When a nearest-neighbor B(N)–Hᵢ pair in hexagonal BN (at the measured lattice, charge 0, spin 1/2, about Cs symmetry, nucleus: B with 1 H at 1.24 Å and 3 B at 1.59 to 1.69 Å, part of the defect and with the most spin) is calculated with DD-PBE0 on HSE06 geometries, the ¹¹B isotropic HFCC is 36.8 MHz, the ¹¹B anisotropic hyperfine constant b (A∥ = a + 2b) is 32.7 MHz, the ¹¹B quadrupolar coupling constant CQ is -3.61 MHz and the Voronoi spin population of the atom is 0.416 electrons.